According to TASK, an O vacancy with added Cl near the interface of amorphous La2O3 on amorphous SiO2 (0.5 Å into the amorphous La2O3 from interface 1) (remark: one site in one model; includes a wider rearrangement of the stack; its depth differs with its charge; the same calculation in HSE06 missed its lab check) has a (+1/-1) charge transition level above the VBM of amorphous La2O3 of 2.64 eV.